Simulation summary

When Pd<sub>3</sub>Ca<sub>4</sub> (space group C2/m, #12) is calculated with r²SCAN, the average QTAIM charge of Ca is 1.27 e and the average QTAIM charge of Pd is -1.69 e.
We ran r2SCAN+rVV10 on C<sub>13</sub>H<sub>6</sub>S<sub>12</sub> (space group P-1, #2) and found that its average QTAIM charge of C is -0.25 e, its average QTAIM charge of H is 0.08 e and its average QTAIM charge of S is 0.23 e.